## BaPd4Bi2 (#136)
rMS-RPBEl results
density of states within about 0.4 eV of the Fermi energy: 0.559 states/eV per atom